{"compound": "α-VSr2O4(001) surface", "method": "r2SCAN+U", "adsorption energy of atomic hydrogen on a surface anion [eV]": -0.10}
{"compound": "ScBiO4(11-1) surface", "space_group": "P2/c", "method": "DFT-r2SCAN", "adsorption energy of atomic hydrogen on a surface anion [eV]": -2.53}
{"compound": "VScO4(010) surface", "space_group": "P2/c", "system": "on: anion", "method": "r2SCAN+U", "adsorption energy of atomic hydrogen on a surface anion [eV]": -0.73}
{"compound": "TaCrCa2O6(001) surface", "space_group": "P21/c", "method": "r2SCAN+U", "adsorption energy of atomic hydrogen on a surface anion [eV]": -0.18}